## MnNa2F6 (space group P-31m), moments aligned ferromagnetically
r²SCAN results
formation energy per atom: -2.90 eV atom⁻¹

## CrSn4C5 (space group P3m1)
LDA results
net magnetization: 0.20 μ_B/atom

## NiPt2Co3Pd2 (space group I-4m2), ε_biax = +1.5% in the (100) plane
r²SCAN+rVV10 results
spin polarization ratio near the Fermi energy: -64.81 %
largest local magnetic moment (spin contribution): 2.236 μ_B

## ordered MoS0.5Se1.5 (space group P3m1), ε_biax = +3% in the (0001) plane
r²SCAN+D3(BJ) results
energy difference ΔE with respect to the unstrained lattice: 24.72 meV per atom
average in-plane stress (tensile positive): 6.536 GPa